First-principles data

TiSr2O4 (Fmmm, no. 69), neutral strontium vacancy, 35-atom supercell, -2% in-plane biaxial strain, (110)-oriented in the ordered crystal's frame; DFT-PBE; M_tot per cell: 1.999 μB; largest on-site spin moment: 0.177 μB
Ga2In2AsP3 (R3m, no. 160), neutral indium vacancy (next to 1 As and 3 P), simulation box of 32 atoms; RPBE (remark: doubtful: the moment doesn't fit the electron count, so bands are partly filled on this k-mesh); M_tot per cell: 0.684 μB; largest on-site spin moment: 0.082 μB
MnS (R-3m), neutral Mn vacancy, 28-atom cell; DFT-PBE (remark: doubtful: the moment doesn't fit the electron count, so bands are partly filled on this k-mesh); M_tot per cell: 3.817 μB; largest on-site spin moment: 4.126 μB
Sb2Te3, neutral Te vacancy (6-fold site) in a sheet, under -2% of biaxial strain in its plane, 45-atom cell; PW91 (remark: doubtful); M_tot per cell: 0.500 μB; largest on-site spin moment: 0.049 μB
Ta2YLaO8 (C2, no. 5), neutral yttrium-on-tantalum antisite (site 2 of 2), simulation box of 24 atoms; LAK; M_tot per cell: 2 μB; largest on-site spin moment: 0.482 μB
HfVO4 (Cmmm), Ta substituting for Hf, 1 in 4; DFT-PBEsol; M_tot per cell: 5 μB; largest on-site spin moment: 1.002 μB
Mo4Se5S3 (Cm, no. 8), antimony-for-molybdenum substitution (site 2 of 4), site fraction 1/8; PBE+D3(BJ) (remark: doubtful: the moment doesn't fit the electron count, so bands are partly filled on this k-mesh); M_tot per cell: 0.875 μB; largest on-site spin moment: 0.181 μB
GaIn2Al2P5 (Pm, no. 6), neutral indium vacancy (site 4 of 4), simulation box of 40 atoms; DFT-PBE (remark: doubtful: the moment doesn't fit the electron count, so bands are partly filled on this k-mesh); M_tot per cell: 0.565 μB; largest on-site spin moment: 0.089 μB
Al3BN4 (P-42m), neutral Al vacancy (site 1 of 2), under +2.4% of biaxial strain in the (001) plane, 32-atom cell; PW91; M_tot per cell: 3 μB; largest on-site spin moment: 0.533 μB
GeSi2N4 (Cc), neutral Ge vacancy, 28-atom cell; DFT (LDA); M_tot per cell: 4.001 μB; largest on-site spin moment: 0.470 μB
beta-K2CO3 (C2/c, no. 15), boron-for-carbon substitution, 25% B-doped; DFT-r2SCAN; M_tot per cell: 1 μB; largest on-site spin moment: 0.221 μB
TaCs3O8 (I-42m, no. 121), nitrogen-for-oxygen substitution (site 1 of 2), site fraction 1/16; WC; M_tot per cell: 1 μB; largest on-site spin moment: 0.650 μB
SnCs2BrI5 (I4mm, no. 107), neutral iodine vacancy (site 2 of 2), simulation box of 36 atoms; DFT (LDA) (remark: doubtful); M_tot per cell: 0.179 μB; largest on-site spin moment: 0.032 μB
YLaH6O6 (P-6, no. 174), neutral interstitial lithium, simulation box of 28 atoms; DFT-r2SCAN; M_tot per cell: 1 μB; largest on-site spin moment: 0.055 μB
Hf3S5Se, arsenic-for-sulfur substitution (site 1 of 2) in a sheet, 20% As-doped; DFT-HSE06 (remark: doubtful); M_tot per cell: 0.111 μB; largest on-site spin moment: 0.029 μB
PtK2Br4 (P4/mmm, no. 123), neutral platinum vacancy, 28-atom supercell, +2.4% in-plane biaxial strain, (001)-oriented in the ordered crystal's frame; AM05; M_tot per cell: 2 μB; largest on-site spin moment: 0.310 μB
Si2N2O (Cmc21, no. 36), gallium-for-silicon substitution, site fraction 1/12; BLYP (remark: doubtful); M_tot per cell: 0.226 μB; largest on-site spin moment: 0.038 μB
SnSSe (P3m1, no. 156), phosphorus-for-selenium substitution (site 1 of 5), 6.67% P-doped; rev-vdW-DF2 (remark: doubtful: the moment doesn't fit the electron count, so bands are partly filled on this k-mesh); M_tot per cell: 0.756 μB; largest on-site spin moment: 0.101 μB
GaTlZnO4 (R3m, no. 160), gold-for-zinc substitution, site fraction 1/4; PBEsol+U (remark: doubtful); M_tot per cell: 0.407 μB; largest on-site spin moment: 0.173 μB
NbTaNa2O6 (R3, no. 146), neutral interstitial tantalum, simulation box of 40 atoms; DFT-PBE; M_tot per cell: 1 μB; largest on-site spin moment: 0.389 μB
Ge3N4 (P31c, no. 159), neutral germanium vacancy (site 1 of 2), simulation box of 28 atoms; DFT-PBE; M_tot per cell: 4 μB; largest on-site spin moment: 0.323 μB
CsCl-type KBr, neutral interstitial hydrogen, simulation box of 32 atoms; DFT-PBEsol; M_tot per cell: 1 μB; largest on-site spin moment: 0.503 μB
Zn2SSe (R3m, no. 160), bismuth-for-selenium substitution, site fraction 1/7; DFT-PBEsol (remark: doubtful: the moment doesn't fit the electron count, so bands are partly filled on this k-mesh); M_tot per cell: 0.778 μB; largest on-site spin moment: 0.136 μB
Al5As4Sb (R3m, no. 160), germanium-for-aluminum substitution (site 1 of 5), site fraction 1/20; DFT (LDA) (remark: doubtful); M_tot per cell: 0.483 μB; largest on-site spin moment: 0.085 μB
Sn2TiSe6 (P-3m1, no. 164), indium-for-tin substitution, site fraction 1/8; PBE+D3(BJ) (remark: doubtful); M_tot per cell: 0.979 μB
AlGaAs2 (Pmc21, no. 26), neutral aluminum vacancy, simulation box of 32 atoms; DFT (LDA) (remark: doubtful); M_tot per cell: 0.007 μB; largest on-site spin moment: 0.000 μB
Al2TaNbO8 (Cm), Ge substituting for Al (site 1 of 2), 1 in 6; r2SCAN+D3(BJ)-ATM; M_tot per cell: 1 μB; largest on-site spin moment: 0.199 μB
Sn2GeSSe5, In substituting for Sn (next to 2 S and 4 Se) in a sheet, 7.14% In; DFT-PBEsol (remark: doubtful); M_tot per cell: 0.984 μB
Cd6SSe5 (P3m1), neutral Cd vacancy (site 2 of 6), 36-atom cell; PBE+D3 (remark: doubtful: the moment doesn't fit the electron count, so bands are partly filled on this k-mesh); M_tot per cell: 0.821 μB; largest on-site spin moment: 0.127 μB
Mg6S2Se3Te (P3m1, no. 156), neutral magnesium vacancy (next to 3 Se and 1 Te), simulation box of 48 atoms; AM05 (remark: doubtful); M_tot per cell: 0.258 μB; largest on-site spin moment: 0.186 μB
ReO3-type WO3, neutral interstitial copper, simulation box of 32 atoms; PBE+U (remark: doubtful); M_tot per cell: 0.000 μB; largest on-site spin moment: 0.000 μB
Ga3AsN2 (Cmc21, no. 36), neutral gallium vacancy (3-fold site), simulation box of 36 atoms; WC; M_tot per cell: 1 μB; largest on-site spin moment: 0.346 μB